SiO2 glass, one CO molecule, at the bottleneck of one simulation cell, within a ring of 9 Si and 9 O, centered 2.25 Å from the nearest atom of the unperturbed glass, shortest contact C···O 2.56 Å; r²SCAN+rVV10 (remark: not checked against measurements; a learned potential made the glass); barrier to permeation (highest point of the easiest path through the glass, relative to the free gas): 0.74 eV; barrier to diffusion (highest point of the easiest path through the glass, relative to the lowest site): 1.08 eV; zero-point correction to the barrier to permeation: 0.05 eV